Calculated properties

At the SCAN+rVV10 level, ScIn₃O₄Cl₂Br₂ [Fmm2, no. 42] (remark: doubtful: it includes the strain energy of another functional's geometry) shows a mixing energy relative to Sc₂O₂ClBr and In₂O₂ClBr in the Pmm2 structure of 19.26 meV atom⁻¹.